DFT results

Task: estimate the DFT (r2SCAN) result for Be4 C1 Mg2 O4 [I4/mmm, no. 139].
Answer: average volume per atom 8.2 Å³ per atom

Q: What does hybrid DFT (HSE06) give for Be3 Ca2 F1 N3 [Cmce, no. 64]?
A: The computed direct band gap is 3.76 eV, the mass per unit volume is 2.81 g/cm³ and the formation energy with respect to competing phases is 6 meV/atom.

Q: What does hybrid DFT (HSE06) give for bismuth magnesium titanate (Bi2MgTiO6) [R3, no. 146]?
A: The magnetic moment is 0.00 μ_B/atom.

Q: What does hybrid DFT (HSE06) give for As3 Ba2 Ca2 F5 Zn3 [P4/nmm, no. 129]?
A: The double refraction at 193 nm calculated from HSE06 hybrid-functional bands is 0.085 and the 193 nm refractive index calculated with the HSE06 hybrid functional is 1.22.